With r2SCAN disordered spins, we obtain for LiMgMn3Si8B48 [Pm, No. 6] (transition: Curie) a mean-field Curie temperature from disordered spins of 201 K.

With r2SCAN disordered spins, we obtain for WFe2CoP2 [Pmn21] (transition: Curie) a mean-field Curie temperature from disordered spins of 455 K.